Calculated properties

compound  case  theory  remark  quadrupole interaction constant C_Q of the ⁷¹Ga nucleus [MHz]  quadrupolar asymmetry
InGaZnO$_4$ (amorphous, low density, 5.24 g/cm³)  Ga atom (bonded to 4 O; 3.65 Å from the defect) at an O vacancy (charge 0; the missing O was bonded to 2 Ga and 1 Zn; nearest metals Zn at 1.4 Å, Ga at 1.7 Å, Ga at 2.8 Å, Ga at 3.6 Å and In at 3.7 Å)  r2SCAN  such values missed their lab check; a learned potential made the glass  15.1  0.73